Simulation summary

| formula | case | theory | remark | result |
|---|---|---|---|---|
| bond scission in MoP(PF<sub>3</sub>)<sub>3</sub>* to give MoP(PF<sub>3</sub>)<sub>2</sub>* and PF<sub>3</sub>* on a β-Mo<sub>2</sub>N(001) slab terminated by Mo and N atoms | - | RPBE//rev-vdW-DF2 | the program warned about an electronic state; only an estimate, as no saddle converged | activation energy from the adsorbed reactant 0.79 eV |
| monoclinic P21/c HfO<sub>2</sub> co-doped with Sr (6.25%) and Mo (6.25%) on the cation sublattice | zero pressure, one Hf<sub>28</sub>Sr<sub>2</sub>Mo<sub>2</sub>O<sub>64</sub> SQS | HSE06 hybrid DFT | not checked against measurements | min(a<sub>pc</sub>, b<sub>pc</sub>, c<sub>pc</sub>) 5.157 angstrom; middle pseudocubic lattice parameter 5.162 angstrom; longest cell edge in the pseudocubic setting 5.396 angstrom |
| deprotonation of [Ru(C<sub>10</sub>H<sub>13</sub>N<sub>2</sub>O<sub>8</sub>)(H<sub>2</sub>O)] to [Ru(C<sub>10</sub>H<sub>12</sub>N<sub>2</sub>O<sub>8</sub>)(H<sub>2</sub>O)]⁻ and H⁺ in aqueous solution | ligand, in any protonation state: ethylenediaminetetraacetate | r2SCAN-D4/SMD//B3LYP-D4 with 12 explicit outer waters | the same calculation in ωB97M-V/SMD missed its lab check; the method's mean absolute error on like measurements is 2.6 log units; a structure keeps a stray imaginary mode | pKa (25 °C) -0.6 |
| α-cristobalite SiO2(101) with 4.9 single silanols per nm² | reaction O-Si(SiCl3)Cl2* + OH → O-Si(SiCl3)Cl(OH)* + Cl (ligand's substitution by a radical; following O-H* + Si2Cl6 → O-Si(SiCl3)Cl2* + HCl; the grafted Si is bonded to one O of the surface; SiCl3 = trichlorosilyl), 1.63 nm² cell | HSE06-D3(BJ)//r2SCAN+rVV10 | not checked against measurements | pre-reaction adsorption energy (negative = energetically favorable) -0.12 eV; E(separated products) − E(separated reactants) -0.71 eV; net energy change from isolated reactants to isolated products at the most favorable site examined -0.93 eV; pre-desorption reaction energy E<sub>rxn</sub> (vs. separated reactants) -0.92 eV; desorption energy of the gas-phase product 0.21 eV |